First-principles data

Formula & Symmetry & Case & Functional & Remark & Result \\
\hline
Ga4AlP2Sb3 & Cm & - & DFT-LDA & - & hole mass (harmonic mean over directions) 0.083 m_e \\
hexagonal HgP2 & P6_3/mmc & P = 2 GPa & vdW-DF & doubtful: it relaxed to a cell whose proportions differ from the given one's by over 8% & density of states within about 0.2 eV of the Fermi level 0.118 states/eV per atom \\
orthorhombic ordered Sr0.5Ca0.5IrFeSi2 & C222 & lattice parameters set to SrCaIr2Fe2Ge4 values & MS-B86bl & - & density of states within about 0.2 eV of the Fermi level 0.617 states/eV per atom \\
tetragonal CoNiCd2 & P4/mmm & - & DFT-LDA & doubtful & net moment 0.25 μB/atom \\